DFT results

- monoclinic HfO2 in P2_1/c, P_O center, at the O site with 3 Hf neighbors (average distance 2.08 Å), spin moment 1 μB in the +2 charge state and 0 μB in the +1 charge state, with the +1 charge state in a metastable structure: r²SCAN (remark: it has rearranged away from the named sites; one charge is never the lowest (negative U); such barriers missed their lab check, and real ones can be far lower) height of the crossing point above the initial-state minimum in the configuration coordinate diagram, electron capture at q = +2 0.87 eV, Marcus barrier height for electron trapping at the defect with charge +2 0.81 eV
- pair of neutral V and Ta atoms in vacuum, b = 0 trajectory on the lowest electronic state found, as a function of relative translational energy: scalar-relativistic MP2 (remark: not checked against measurements; lacks spin-orbit coupling, which matters here; less sure, as one determinant describes the pair poorly; far from CCSD(T), as second order isn't enough) r_min(E = 1 eV) 1.453 Å, r_min(E = 3 eV) 1.425 Å
- substitutional nitrogen impurity (N_O) in an amorphous oxide of In and Zn in the atomic ratio 1:1, at the oxygen site bound to zinc at 1.86 and 1.88 Å and to indium at 2.07 Å before defect formation: HSE06 (remark: a learned potential made the glass; not checked against measurements, and a related check on crystals missed; one site in one model) transition level ε(+/-) measured from the VBM 1.41 eV
- P-4m2 Si3Ge with 7.5×10²⁰ As atoms/cm³ occupying 6.25% of the Ge positions, ordered alloy phase, periodic dopants in the neutral charge state, undoped r2SCAN lattice vectors, spin-orbit effects omitted: LAK on r2SCAN geometries (remark: not checked against measurements) shift of the valence band maximum on doping, referenced to the host atomic cores -0.059 eV, spectral weight retained by the valence band edge 99 %, As contribution to the valence band maximum 1.4 %, dopant-induced CB edge shift (host-core reference) -0.117 eV, Bloch spectral weight of the CB edge 93 %, As contribution to the conduction band minimum 5.8 %
- nitrogen incorporated in place of oxygen in an amorphous oxide of In, Ga and Zn in the atomic ratio 2:3:1, relative to half a molecule each of N2 and O2, electron chemical potential at the CBM, O site with original nearest neighbours Ga at 1.81, 1.87 Å and In at 2.25 Å: r²SCAN (remark: a learned potential made the glass; not checked against measurements, and a related check on crystals missed; a single hole may be bound too weakly; one site in one model) ΔEf (charge 0) 4.65 eV
- thermal ALD of Ir on Ir(111) from Ir(EtCp)(CO)2, then CH3CH(CH3)OH, doses: 10 Pa for 2 s then 100 Pa for 10 s, with 5 s purges: a mean-field microkinetic model on r2SCAN+rVV10//rev-vdW-DF2 (worse than guessing on published processes) (remark: this model missed its lab check; the precursor already loosens a ligand as it lands; the model has no sink for the precursor's carbon, so any that stays limits growth; self-limited growth, with solid C favoured; not yet steady) net Ir deposition per ALD cycle at 300 °C 0.16 atoms/nm²
- the reaction AlH3Cl* + ScCl2* → AlH2Cl* + ScHCl2* on Al/Sc-terminated Al3Sc(111): rev-vdW-DF2 (remark: this method missed its lab check; the barrier may be too low, as DFT didn't follow the whole path; a lower minimum lies just before the saddle; the top lies below the separated reactants or products) reaction barrier referenced to the separately adsorbed reactants -0.57 eV
- a-InGaZnO4 (cooling rate 270 K/ps), Zn atom (bonded to 5 O; 2.94 Å from the defect) at interstitial H (charge -1; as H on metal; nearest metals Ga at 1.6 Å, Zn at 3.0 Å, In at 3.0 Å, Zn at 3.1 Å and Ga at 3.2 Å): LAK on r2SCAN geometries (remark: such values missed their lab check; a learned potential made the glass; usually not the lowest form at this charge; includes a lasting rearrangement of the glass) electric quadrupole interaction constant C_Q(⁶⁷Zn) -24.9 MHz
- a single Pt adatom on Ru(0001), unreacted with the surface: r2SCAN+rVV10 (remark: this method missed its lab check) energy released on adsorbing a free atom from vacuum (positive if exothermic) 5.58 eV
- Si(001)-2×1 with adsorbed H on all spectator sites, band of the symmetric Sn-H stretch of SnH3 bonded to Ge (one mode per cell) at the reacting site after the step SnH4(g) → SnH3* + H* (at the two atoms of one dimer (bare Ge and bare Ge)), A_cell = 2.4 nm²: GGA-PBEsol (remark: the product may have lower forms) ω_harm 1852 cm^-1
- adsorbed Cl atom on γ-TiAl(110) with Al termination: detailed balance with unit sticking on r2SCAN+rVV10//rev-vdW-DF2 (remark: the same calculation in rev-vdW-DF2 missed its lab check on binding energies; the slab's lower magnetic state isn't used) log₁₀ of the desorption rate coefficient in s⁻¹ at 200 °C -24.1, log₁₀ of the desorption rate coefficient in s⁻¹ at 300 °C -17.5, log₁₀ of the desorption rate coefficient in s⁻¹ at 400 °C -12.8
- pair of neutral V and Zn atoms in vacuum, lowest-energy state found, classical scattering from the repulsive branch, V incident on Zn at rest, as a function of laboratory energy: scalar-relativistic r2SCAN (remark: not checked against measurements) stopping cross section due to elastic nuclear collisions at 178 eV 301 eV Å², stopping cross section due to elastic nuclear collisions at 534 eV 538 eV Å², stopping cross section due to elastic nuclear collisions at 1779 eV 932 eV Å², stopping cross section due to elastic nuclear collisions at 5337 eV 1450 eV Å²